First-principles data

compound  case  functional  remark  thermochemical reaction threshold ΔE(0 K) [eV]
gas-phase ion-pair formation e⁻ + Pd(OH)(Me-amd) → Pd(Me-amd)⁺ + OH⁻ + e⁻  Me-amd: N,N'-dimethylacetamidinato  r²SCAN-D4//ωB97X-D3(BJ)  not checked against measurements  7.99
the gas-phase dissociative ionization e⁻ + CoCp(C2Me2)(CO) → CoCp(CO) + MeC≡CMe⁺ + 2 e⁻  C2Me2: 2-butyne  B2GP-PLYP-D3(BJ)//ωB97X-D3(BJ)  not checked against measurements; the double hybrid and the other functionals disagree  11.21